DFT results

With r2SCAN+D3(BJ), we obtain for Ti2SnSSe5 (space group P3m1) (in the unit cell of Hf2SnSSe5) a lowest zone-center optical phonon frequency (negative if imaginary) of 14.18 cm^-1.